formula  system  functional  effective coordination number of Mg  mean bond length of Mg [Å]  effective coordination number of Hf  mean bond length of Hf [Å]  effective coordination number of Zr  mean bond length of Zr [Å]
antipolar Pbca-Hf0.5Zr0.5O2 with 3.12% of the host cations replaced by magnesium and 1.56% of the oxygen sites left vacant to compensate  lattice-matched to the polar phase's (001) plane under -1% biaxial strain, own minimum-energy orientation, cation disorder from a single Zr16Hf15MgO63 SQS  r2SCAN+rVV10  5.9  2.120  6.7  2.121  6.8  2.142